Task: estimate the r2SCAN result for FeRh3Al4 (P4/mmm).
Answer: density ρ 7.58 g/cm³, formation energy with respect to competing phases 13 meV atom⁻¹, cohesive energy 5.34 eV atom⁻¹ and total DOS at the Fermi energy 0.15 per eV per atom

Task: estimate the PBEsol result for BaHgSn (P63/mmc).
Answer: magnetic moment 0.00 μB per atom

Q: What does DD-r²SCANH with spin-orbit coupling give for KSrNb2O6F (Ima2)?
A: The theoretical band gap is 5.62 eV.

Task: estimate the r2SCAN result for the (1 0 1) surface of YTa3O9 (P21/m).
Answer: specific surface energy 0.84 J m⁻²

Q: What does r2SCAN give for Ca2PdGe3 (P6/mmm)?
A: The magnetic moment is 0.00 μB per atom.

Q: What does r²SCAN+rVV10 give for LiSr4In3 (R-3m)?
A: The modulus of rigidity is 19 GPa and the E is 45 GPa.

Q: What does r2SCAN give for Sc7Ru2Te2 (Imm2) (remark: the magnetic order is undecided)?
A: The magnetic moment is 0.00 μB per atom.

Task: estimate the HSE06 result for Li2HfP2 (P-4m2).
Answer: theoretical minimum direct band gap 1.72 eV and theoretical band gap in the presence of spin-orbit coupling 1.03 eV

Task: estimate the r2SCAN result for Cu2In2SiS6 (Cc).
Answer: κph,a (300 K, r2SCAN BTE) 1.20 W/(m K), BTE-calculated b-direction phonon thermal conductivity κph at room temperature in r2SCAN 1.09 W/(m K), lattice thermal conductivity along [001] at room temperature obtained by solving the BTE with r2SCAN force constants 1.23 W/(m K), κ-weighted median phonon MFP (r2SCAN, BTE, 300 K) 54.4 nm, isotope-pure κph at room temperature, averaged over directions (BTE, r2SCAN) 1.19 W/(m K) and Γ_4ph/Γ_total of heat-carrying phonons at room temperature (r2SCAN, BTE) 12.4 %

Q: What does r²SCAN+rVV10 give for Cu2CdSnTe2S2 (Fmm2)?
A: The cell volume per atom is 25.1 Å3/atom.

Task: estimate the r2SCAN result for the (0 1 0) surface of AgZnGaSe3 (Cm).
Answer: specific surface energy 0.31 J m⁻²

Q: What does r2SCAN give for HfAu (P4/mmm)?
A: The formation enthalpy is -0.43 eV atom⁻¹.